{"formula": "fluorinated m-HfO2(-111) slab with 18.3 F atoms per nm² of surface", "case": "surface Hf atom (bonded to 3 O and 4 F, and to O of the adsorbate; 2.2 Å below the adsorbate-free surface's top heavy atom) beside intact adsorbed W(CO)6, at a coverage of 0.76/nm²", "xc": "r²SCAN ΔSCF on r²SCAN+rVV10 geometries", "remark": "its lab check passed, but had no case like this; the surface is metastable, as it has a lower form; a bond of the surface opens; less sure, as electrons probably drifted into a level that the hole pulls down; less sure for a transition metal in a compound", "Hf 4f7/2 CLS relative to the substrate component [eV]": 0.90, "ΔBE_final(Hf 4f7/2) vs. substrate peak [eV]": 0.08}